compound	symmetry	case	method	work function φ [eV]
L10 CuAu	P4/mmm	(110) surface	r2SCAN+rVV10	5.0
Pd5AlP	P4/mmm	(113) surface plane	r²SCAN	4.9
LiRu3Al4	Pmmm	(011) surface plane	LDA	3.2
Pd2AuBi	P4/mmm	(111) surface plane	r2SCAN+rVV10	4.6
CeNiGe	P63/mmc	(0001) surface	r²SCAN	1.8
TcFe4	Fmmm	(102) surface plane	r²SCAN	3.9
ZrCu4Ag	F-43m	(100) surface	r²SCAN	4.5
BaLaO	P4/nmm	(102) surface	r²SCAN	2.4
Ca3Pt2	R-3	(0001) surface	r²SCAN	2.8
SrGe2	P-3m1	(02-21) surface plane	r2SCAN+rVV10	3.6
TiCoSi	Pnma	(112) surface	r²SCAN	4.4
ZrMoMn	Imma	(011) surface	r²SCAN	3.2
YbAgS2	I41/amd	(211) surface plane	r2SCAN+rVV10	5.2
Mn2CoAl	F-43m	(210) surface plane	r²SCAN	4.2
Sc4CN	C2/m	(101) surface plane	r²SCAN	2.8
CaCu5-type YCu5	P6/mmm	(11-20) surface	r²SCAN	4.0